Computed values

compound, space group, functional, energy of formation [eV per atom]
LuNbB4, P6/mmm, DFT-r2SCAN, -0.87
Ti2RhIr5, Amm2, DFT-r2SCAN, -0.72
Na2CrH5, Pnma, DFT-r2SCAN, -0.21
Cs2Cu3F8, C2/m, DFT-r2SCAN, -2.18
CaAu4Zn2Al, R-3m, DFT-r2SCAN, -0.44
Rb3CrS3, P-1, r2SCAN+rVV10, -1.21
Ta3AlN, Cmcm, DFT-r2SCAN, -0.69
Ni14GaGe, P4/mmm, DFT-r2SCAN, -0.10